Calculations on tetragonal CuCaAsN in P4/nmm, No. 129 with PET-OMat-S (machine-learned potential) yield a volume of 16.1 Å³/atom.
Calculations on orthorhombic ordered Mo0.5W0.5N2 in Pmm2, No. 25 with PBEsol yield a static dielectric constant of 14.4.
With r²SCAN, we obtain for monoclinic Cd2MgTe3 in Cc, No. 9 a formation energy of -0.73 eV/atom.
Calculations on monoclinic ordered InP0.4As0.6 in Cm, No. 8 (pressure: 6 GPa) with PBEsol (remark: without LO-TO splitting) yield a highest zone-center phonon frequency of 351 cm-1.
With r2SCAN+rVV10+SOC, we obtain for SrSn4Se2S3 in Immm a volume of 26.0 Å³/atom.
Calculations on tetragonal AlFeLa2O6 in I4/m, No. 87 (under biaxial strain of +1.5% in the (001) plane) with HISS (remark: not the ground state) yield a lowest optical phonon at the zone centre (negative if imaginary) of -97.29 cm⁻¹.
With HSE06, we obtain for hcp Co in P63/mmc (+2% uniaxial strain along [1-100], other dimensions held) (remark: doubtful: it relaxed to a cell whose proportions differ from the given one's by over 8%) a lowest optical phonon at the zone centre (negative if imaginary) of 62.53 cm⁻¹.
Calculations on cubic Pt3Nb in Pm-3m, No. 221 with optPBE-vdW yield a lowest optical phonon at the zone centre (negative if imaginary) of 95.70 cm⁻¹.
Calculations on tetragonal ZnRuYSi2 in I-4m2, No. 119 with PBEsol+DMFT yield a calculated band gap of 0.00 eV.
With PBEsol, we obtain for MgCd5Se6 in R3 a lowest optical phonon at the zone centre (negative if imaginary) of 34.19 cm⁻¹.
With PET-OMAD-S (machine-learned potential), we obtain for Sc2InYN4 in R-3m (remark: without LO-TO splitting) a highest zone-center phonon frequency of 627 cm-1.
Calculations on HfCuAl5 in P4/mmm with MS2 yield a volume of 16.4 Å³/atom.